Simulation summary

| crystal | space group | case | method | remark | result | expt. |
|---|---|---|---|---|---|---|
| Zn<sub>2</sub>Al | P-3m1 | - | rSCAN | - | ΔH<sub>f</sub> 0.0 eV/atom | - |
| YZr<sub>3</sub>N<sub>4</sub> | Cmmm | - | LDA (VWN) | - | theoretical band gap 0.0 eV | - |
| SrMnSn | P4/nmm | - | PBEsol+DMFT | not the ground state | theoretical band gap 0.0 eV | - |
| Al6PAs5 | C222 | - | DFT-r2SCAN | - | cell volume per atom 22 Å³ per atom | - |
| zinc(II) sulfide (ZnS) | R3m | lattice fixed to that of ZnSe | DFT-PBEsol | - | ε<sub>s</sub> 12 | unstrained ZnS (sphalerite, F-43m): static permittivity = 8.37 (298 K, at 10 kHz) |
| BeZn<sub>4</sub>Se<sub>5</sub> | I-4m2 | - | DFT-r2SCAN | - | reciprocal of the direction-averaged inverse hole effective mass 0.326 m0 | - |
| ordered Cd<sub>0.2</sub>Zn<sub>0.8</sub>Se<sub>0.8</sub>Te<sub>0.2</sub> | R3m | -1.6% equibiaxial strain in (11-20) | SevenNet-l3i5 (machine-learned potential) | without LO-TO splitting | highest Γ-point phonon frequency 215 cm-1 | - |
| YCuSnSe<sub>2</sub>S | Cc | -1.2% equibiaxial strain in (100) | DFT-r2SCAN | - | lowest Γ-point phonon frequency excluding acoustic modes (imaginary reported as negative) 48.76 cm-1; average ε<sub>∞</sub> 9.012; directionally averaged long-wavelength refractive index 3.002 | - |
| D022 VNi<sub>3</sub> | - | +1.5% equibiaxial strain in (001) | PET-OMAD-S (machine-learned potential) | - | lowest Γ-point phonon frequency excluding acoustic modes (imaginary reported as negative) 212.6 cm-1 | - |
| AgYSSe | R3m | - | TPSS | - | reciprocal of the direction-averaged inverse hole effective mass 0.339 m0 | - |
| AlBN<sub>2</sub> | Pmc2<sub>1</sub> | at 2 GPa | DFT (LDA) | - | cell volume per atom 8 Å³ per atom | - |
| Mg3CdO4 | Pmmm | - | HSE06+BSE | - | refractive index at λ = 589 nm from the Bethe–Salpeter equation 1.976 | - |